First-principles data

crystal  system  method  remark  result
vacant O site with NH introduced, near the interface of amorphous SiO2 on amorphous InGaZnO4  1.3 Å into the amorphous InGaZnO4 from interface 1  HISS  one site in one model; a lower structure may be missing; the passivant doesn't stay bonded at the defect; the defect moves or rebonds away from this site; an unsure charge correction; not checked against measurements  reaction energy for passivation with N2 and H2 molecules as sources and sinks of atoms (negative if exothermic), E_F at mid-gap of amorphous InGaZnO4 0.81 eV; ΔE for passivation by NH3 with H2 released, negative if exothermic, E_F at mid-gap of a-InGaZnO4 2.04 eV
a Si dangling bond (backed by two Si and one Ge) with added NH2 near the interface of HfO2/SiO2 on Si0.75Ge0.25(001) strained to Si  0.5 Å into the Si0.75Ge0.25 from interface 1, the upper (001) face of Si0.75Ge0.25 against SiO2  r2SCAN meta-GGA  one site in one model; the site was built around H, so may be tight; a lower structure may be missing; its depth differs with its charge; not checked against measurements  E_pass with N2 and H2 molecules, E_F at midgap of Si0.75Ge0.25, negative means exothermic -2.39 eV; ΔE_r of passivation by NH3 releasing 1/2 H2 (ΔE_r < 0 exothermic), E_F = midgap of Si0.75Ge0.25 -1.40 eV
SiO2 on strained Si0.75Ge0.25(110), lattice-matched in-plane to Si  Si dangling bond (backed by three Si, a centre of the Pb family) with added NH2 near the interface, 0.8 Å into the Si0.75Ge0.25 from interface 2  r2SCAN meta-GGA  one site in one model; the site was built around H, so may be tight; a lower structure may be missing; its depth differs with its charge; not checked against measurements  E_pass with N2 and H2 molecules, E_F at midgap of Si0.75Ge0.25, negative means exothermic -1.80 eV; ΔE_r of passivation by NH3 releasing 1/2 H2 (ΔE_r < 0 exothermic), E_F = midgap of Si0.75Ge0.25 -0.81 eV